Computed values

| Formula | Symmetry | Functional | E_f [eV atom⁻¹] |
|---|---|---|---|
| monoclinic La2ScHfP4 | P2/m | r²SCAN | -1.66 |
| tetragonal Sr2Au3Ga4Bi | P-4m2 | r²SCAN | -0.56 |
| orthorhombic Fe3Rh2Pt3 | Immm | r²SCAN | -0.24 |
| triclinic C9H8ClN9O6 | P-1 | r²SCAN+rVV10 | -0.05 |